Simulation summary

KLaO2 [P63/mmc, no. 194]
functional: r2SCAN+D3(BJ)-ATM
static dielectric constant κ: 16.9

AuInO2 [P63/mmc, no. 194]
functional: DFT (r2SCAN)
minimum optical phonon frequency ω_min at the Γ point (imaginary modes negative): 32.86 cm-1

NZnZr3 [Pmmm, no. 47]
functional: hybrid DFT (HSE06)
average DOS within approximately ±0.2 eV of the Fermi level: 0.399 states/eV per atom

MoNb3Ru2 [Cmmm, no. 65], +0.75% biaxial strain in the (001) plane
functional: SOGGA
average DOS within approximately ±0.2 eV of the Fermi level: 0.737 states/eV per atom
strain energy: 1.854 meV per atom
mean in-plane stress (negative in compression): 2.921 GPa